## Li5Al3Si2P2 (space group No. 115), carriers: holes
a calculation of masses (PBEsol's bands fitted to HSE06's, with spin-orbit coupling) results
average hole effective mass (HSE06): 0.38 mₑ
HSE06 hole effective mass along the lightest direction: 0.32 mₑ
maximum effective mass of holes over all directions with the HSE06 hybrid functional: 0.61 mₑ
hole density-of-states effective mass (HSE06): 0.79 mₑ
assured hole density-of-states effective mass (HSE06): 0.79 mₑ
HSE06 hole complexity factor: 3

## NaZnP (space group No. 194), carriers: holes
a calculation of masses (PBEsol's bands fitted to HSE06's, with spin-orbit coupling) results
average hole effective mass (HSE06): 0.52 mₑ
HSE06 hole effective mass along the lightest direction: 0.36 mₑ
maximum effective mass of holes over all directions with the HSE06 hybrid functional: 5.60 mₑ
hole density-of-states effective mass (HSE06): 0.82 mₑ
assured hole density-of-states effective mass (HSE06): 0.82 mₑ
HSE06 hole complexity factor: 2